Calculated properties

With DFT (r2SCAN), we obtain for Ba3SrMo4O16(011) in P1 (terminated by 2 O over 2 O and BaSrMo2, from the bulk band edges) an electron affinity χ of 3.06 eV.
With DFT (r2SCAN), we obtain for Sr2Cu2HfS5(31-1) in C2/m (terminated by Cu over SrS) an isotropic surface stress f (tensile positive) of 0.7 N/m.
Calculations on a random solid solution of GdTi0.375Sc0.625O3 in Pnma with r2SCAN+U yield a ΔH_mix of 4.0 meV/atom, a symmetric Margules parameter W of 0.085 eV per shared site, a net spin moment ms of 1.33 μB/atom, a ρ of 6.80 g cm⁻³ and a volume in excess of the Vegard's law prediction of 0.0 %.
With DFT (r2SCAN), we obtain for the (111) surface of B20 RuGe in P213 (ending in Ru over 3 Ge, from the bulk band edges) an electron affinity χ of 4.38 eV.
With DFT (r2SCAN), we obtain for Zn2Ge3O8(110) in C2/m (terminated by O over O and Zn, from the bulk band edges) an IP of 7.74 eV.
With DFT (r2SCAN), we obtain for a neutral Mg-site vacancy in MgNi6Ga5 in Cmmm (Mg-rich) (remark: ends as Ni on Mg's site beside a vacancy of Ni) an unrelaxed defect formation energy of 1.77 eV and a ΔM_net of 0.0 μ_B.
Calculations on Y on Sb's site in orthorhombic Sb2Se3 in Pnma (site 4c at 0.03 0.25 0.17, in the growth that favours it most) with r2SCAN+rVV10 with HSE06 band edges yield an energy of defect formation with the Fermi level at the gap centre of 0.22 eV.
Calculations on Mg4NiO5(101) in C2/m (terminated by Mg4NiO5 over Mg4NiO5, from the bulk band edges) with r2SCAN+U yield an electron affinity χ of 0.97 eV.